DFT results

Cs4H2S (I-42d) was studied in r²SCAN+rVV10, where its splitting of the top two valence bands equals 0.10 eV.
Within DFT-r2SCAN, Pb₂Sb₂O₇ (Fd3̄m) is found to have a magnetic Curie temperature of 37 K, a mean-field estimate of the ordering temperature of 67 K, a paramagnetic Curie temperature θp of 67 K and a magnon bandwidth of 481 meV.
Within DFT-r2SCAN, MnNi₅Sb (P4/mmm) is found to have an occupation n_3d per Mn atom of 5.7, a centroid of the occupied Mn 3d PDOS (EF = 0) of -2.69 eV, an occupation n_3d per Ni atom of 8.9, a centroid of the occupied Ni 3d PDOS (EF = 0) of -1.99 eV, an occupation n_5s per Sb atom of 1.7 and a centroid of the occupied Sb 5s PDOS (EF = 0) of -10.25 eV.
SbO2(OH) (Fdd2) was studied in DFT-r2SCAN, where its hole effective mass along the a axis equals 8.3 m₀, its hole effective mass along [010] equals 8.4 m₀ and its m*h,∥c equals 8.8 m₀.
Within DFT-r2SCAN, ScPt₆Sn (P4/mmm) is found to have a formation enthalpy of -0.77 eV per atom.
CsRb3Ag2As2 (Pm) was studied in r²SCAN+rVV10, where its bulk modulus B0 equals 22 GPa.
Within DFT-r2SCAN, MgAu₆Al₅ (Cmmm) is found to have an interband part of Im ε(ω) at a photon energy of 3 eV of 5.2 and an interband part of Im ε(ω) at a photon energy of 5 eV of 2.8.
Within r²SCAN+rVV10, VTe₂ (R3m) is found to have a density of states at the Fermi energy of 0.11 per eV per atom.
Within DFT-HSE06, PtCrSe4 (C2/m) is found to have a calculated Eg of 0.00 eV.
MgIn4S7 (P-3m1) was studied in r²SCAN+rVV10, where its occupation n_5s per In atom equals 0.9, its centroid of the occupied In 5s PDOS (E_VBM = 0) equals -5.71 eV, its occupation n_5p per In atom equals 1.5, its occupation n_3p per S atom equals 4.7 and its centroid of the occupied S 3p PDOS (E_VBM = 0) equals -2.05 eV.
Within DFT-r2SCAN, V₂PdPt (Cmmm) is found to have a bulk modulus B0 of 192 GPa.
TlTaS₄ (C2/c) was studied in r²SCAN+rVV10, where its electron mass parallel to the c-axis equals 0.74 m₀, its me* along b equals 1.8 m₀ and its electron effective mass along the a axis equals 3.7 m₀.
NiGe₂ (Cmce) was studied in DFT-r2SCAN, where its Ni 3d partial density of states at the Fermi level per eV per Ni atom equals 0.43, its Ge 4s partial density of states at the Fermi level per eV per Ge atom equals 0.099 and its Ge 4p partial density of states at the Fermi level per eV per Ge atom equals 0.21.
La₃NdO₄Se₃ (Amm2) was studied in DFT-HSE06 (remark: 4f levels left out), where its calculated Eg equals 2.28 eV.
BaCr₅Se₈ (C2/m) was studied in DFT-r2SCAN, where its elastic constant C11 equals 99.6 GPa, its elastic constant C12 equals 33.2 GPa, its elastic constant C13 equals 46.0 GPa, its elastic constant C22 equals 122 GPa, its elastic constant C23 equals 39.6 GPa and its elastic constant C33 equals 105 GPa.
Within DFT-r2SCAN, NiRhP (P6̄2m) is found to have a perceptual lightness L* of 77, a CIELAB red-green coordinate a* of 1, a CIELAB yellow-blue coordinate b* of 6 and a CIE 1976 a,b chroma of 6.
Within DFT-r2SCAN, Sr₂MgNi₂ (Immm) is found to have a real permittivity ε′ at 633 nm of -4.3 and an imaginary dielectric function ε2(633 nm) of 17.
TlCoCrCl₆ (C2) was studied in r²SCAN+U+rVV10, where its electron effective mass m* equals 3.30 m₀.
Within DFT-r2SCAN, WNi₅Zn₄ (P4/mmm) is found to have a shortest Ni–Zn distance of 2.48 Å and a shortest W–Ni distance of 2.62 Å.
CaV2(HPO4)(PO4)2 (P21/c) was studied in r²SCAN+U shifted to the HSE06 gap, where its refractive index n for 589 nm light polarised almost normal to the a–b plane equals 1.76, its index of refraction for b-polarized light (589 nm) equals 1.78 and its refractive index at 589 nm in a direction 4° from the a axis equals 1.84.
CuSeF₆ (P1̄) was studied in DFT-r2SCAN, where its effective electron mass at 15° to the c direction equals 0.96 m₀ and its effective electron mass at 15° to the a direction equals 1.1 m₀.
Within r²SCAN+rVV10, Ni₂AsS₂ (P6₃/mmc) is found to have a mean Bader charge on nickel atoms of 0.42 e, a mean Bader charge on arsenic atoms of 0.06 e and a mean Bader charge on sulfur atoms of -0.45 e.
Within r²SCAN+U shifted to the HSE06 gap, mozartite CaMnSiO₄(OH) is found to have a long-wavelength refractive index of 1.84, a high-frequency dielectric constant ε∞ of 3.37, a RI at 589 nm of 1.88, a zero-frequency electronic birefringence Δn(0) of 0.071, a birefringence at 589 nm of 0.086 and an Abbe no. of 25. As measured, it has a refractive index of 1.855 (mozartite, at 589 nm, middle principal value).
Within DFT-r2SCAN, CuNiTe (F-43m) is found to have a perceptual lightness L* of 66, a CIELAB red-green coordinate a* of 6, a CIELAB yellow-blue coordinate b* of -15 and a CIE 1976 a,b chroma of 16.